{"compound": "SnInAuCu3", "space_group": "P3m1", "method": "DFT-HSE06", "volume [Å³ per atom]": 16.4}
{"compound": "LiNaSe", "space_group": "F-43m", "method": "PET-OMAD-S+D3(BJ) (machine-learned potential)", "energy of formation [eV per atom]": -1.11}